- bare Ru(0001), reaction [C2H3O2]* + Ru(acac)2(CO)2 → [C2H3O2]Ru(acac)2(CO)* + CO (Ru(acac)2(CO)2 = bis(acetylacetonato)dicarbonylruthenium) at a full inhibitor layer of acetic acid (bound by AcOH → C2H3O2* + ½ H2; 7.6 per nm²), less one molecule per cell,, 1.57 nm² cell, gas at 10 Pa: transition-state theory on rev-vdW-DF2//r²SCAN+rVV10 (remark: not checked against measurements; the separated products may be too high; with estimated vibrations) Arrhenius activation energy for product desorption into the gas phase at 250 °C 0.28 eV, lg(k_des/s⁻¹) for gaseous product desorption, T = 250 °C 12.7
- α-cristobalite SiO2(101) with a surface NH2 density of 4.9 nm⁻², reaction N-H* + RuCp2 → N-Ru(C5H5)* + CpH (RuCp2 = bis(cyclopentadienyl)ruthenium), 1.63 nm² supercell: r²SCAN+rVV10 (remark: not checked against measurements; the slab has a lower form; the surface is metastable, as it has a lower form) ΔE_rxn (separated reactants → adsorbed products) 1.02 eV, energy of the separated products relative to the separated reactants 2.28 eV, ΔE_des (gaseous product) 1.26 eV
- bare Cu(111) surface, reaction SiH3(NSi2H6) → SiH2(NSi2H6)* + H* at a full inhibitor layer of butanethiol (bound by BuSH → C4H9S* + ½ H2; 6.1 per nm²), less one molecule per cell,, cell footprint 1.48 nm², gas pressure set to 10 Pa: transition-state theory on r²SCAN+rVV10 (remark: not checked against measurements; from a constrained structure, not a true saddle; the top may be a constrained point on the way into the layer; with estimated vibrations) Arrhenius parameter Ea for the rate constant from the adsorbed state at 250 °C 0.23 eV, log10 of the first-order pre-exponential factor for reaction of the adsorbed species in s⁻¹ at 250 °C 10.0, decadic logarithm of the rate coefficient in s⁻¹ for reaction out of the adsorbed state at 250 °C 7.8, log10 of the backward rate constant (s⁻¹) at 250 °C 12.7, log10 of the reactive sticking coefficient at 250 °C -5.0
- bare W(110), HfCl4 adsorbed on a full inhibitor layer of (3-aminopropyl)triethoxysilane (bound by APTES → SiC7H18NO2* + C2H5O*; 1.3 per nm²), 1.48 nm² cell, gas at 10 Pa: transition-state theory on r²SCAN+rVV10 (remark: not checked against measurements; the adsorbed precursor has a lower state, perhaps behind a barrier; the reference layer relaxed to a lower form; with estimated vibrations) log10(equilibrium coverage) of the molecularly adsorbed species at 250 °C, as a fraction of sites and with reactions neglected -8.7
- clean TiN(100), reaction RuCpEt(CO)2 → Ru(C5H5)(CO)2* + Et* (RuCpEt(CO)2 = dicarbonyl(cyclopentadienyl)(ethyl)ruthenium) at a full inhibitor layer of butanethiol (bound by BuSH → C4H9S* + ½ H2; 5.6 per nm²), less one molecule per cell,, 1.78 nm² supercell: optB88-vdW//r²SCAN+rVV10 (remark: not checked against measurements; from a constrained structure, not a true saddle; its electronic state is in doubt; the inhibitors move aside, over an unknown barrier; the reference layer relaxed to a lower form) barrier height measured from the adsorbed state 3.97 eV
- aminated monoclinic HfO2(001), with 3.8 bridging NH2 and 3.8 bridging OH per nm², reaction O-H* + HfCl4 → O-HfCl3* + HCl at a full inhibitor layer of aniline (bound by aniline + NH2* → C6H6N* + NH3; 3.8 per nm²), less one molecule per cell,, 1.06 nm² cell, gas at 10 Pa: transition-state theory on ωB97M-V//r²SCAN+rVV10 (remark: not checked against measurements; from a constrained structure, not a true saddle; the products lie above the transition state; the slab has a lower form; with estimated vibrations) Arrhenius parameter Ea for the rate constant from the adsorbed state at 250 °C 1.22 eV, decadic logarithm of the rate coefficient in s⁻¹ for reaction out of the adsorbed state at 250 °C 1.9, log10 of the reactive sticking coefficient at 250 °C 0.0